{"compound": "amorphous SiO₂ with 4.1×10¹⁴ OH/cm²", "system": "reaction O-H* + Mo(cht)(CO)3 → O-Mo(CO)3(cht·H)* (Mo(cht)(CO)3 = tricarbonyl(cycloheptatriene)molybdenum) at a full inhibitor layer of butylphosphonic acid (bound by BuPO3H2 + OH* → PC4H10O3* + H2O; 3.4 per nm²), less one molecule per cell,, 1.45 nm² supercell, gas pressure 10 Pa", "method": "transition-state theory on optB88-vdW//r2SCAN+rVV10", "remark": "not checked against measurements; one patch of a glass that a learned potential made; the slab has a lower form; with estimated vibrations", "log10 of the first-order rate constant for reaction of the adsorbed species, in s⁻¹, at 250 °C": 1.5}